- Y2ScGaN4 (Pmmm): MACE-MPA-0+D3(BJ) (machine-learned potential) polycrystalline shear modulus in the Voigt-Reuss-Hill approximation 98.59 GPa, modulus of elasticity (Hill average) 249.6 GPa, Hill-averaged Poisson ratio 0.266, v_L (polycrystal) 7.363 km/s, aggregate shear-wave velocity V_S 4.160 km/s, θ_D^el 590.4 K
- Co1 Ni2 Pd1 (P4/mmm): HISS (remark: doubtful: it relaxed to a cell whose proportions differ from the given one's by over 8%) aggregate shear-wave velocity V_S 2.276 km/s, θ_D^el 322.8 K
- Mg3Au2Cu (Cmmm): DFT-PBEsol near-Fermi-level density of states (DOS, window half-width ≈ 0.2 eV) 0.271 states/eV per atom
- Al3 Pd2 Pt1 (P4/mmm): PET-OMat-S (machine-learned potential) elastic constant C44 77.17 GPa, Hill-averaged Poisson ratio 0.364
- monoclinic HfO2 (P21/c), at 6 GPa: DFT-PBEsol minimum optical phonon frequency ω_min at the Γ point (imaginary modes negative) 133.6 cm⁻¹, orientation-averaged phonon thermal conductivity at 300 K 15.85 W/(m·K), isotropic average of the lattice thermal conductivity tensor at 300 K in the absence of isotopic disorder 15.92 W/(m·K); vs measured: HfO2 (monoclinic, P21/c) at ambient pressure: thermal conductivity 1.14 W/(m K)
- In4GaAs3Sb2 (R3m), at 1.5 GPa: N12 minimum optical phonon frequency ω_min at the Γ point (imaginary modes negative) 24.38 cm⁻¹
- Nb2 Ti1 (P6₃/mmc): MS-PBEl near-Fermi-level density of states (DOS, window half-width ≈ 0.4 eV) 1.165 states/eV per atom
- C4 Si1 Ta1 Ti2 (P3m1), [0001] axis strained uniaxially by -2.4%: HSEsol cell volume per atom 12.3 Å³ per atom